{"compound": "lutetium niobate", "space_group": "No. 65", "system": "at 1.5 GPa", "method": "PBE", "volume [Å³ per atom]": 13.0}
{"compound": "rocksalt indium(III) nitride", "space_group": "No. 225", "system": "+1.6% strain along the [001] axis, no transverse cell relaxation", "method": "PBEsol", "lowest optical phonon at the zone centre (negative if imaginary) [cm⁻¹]": 225.1}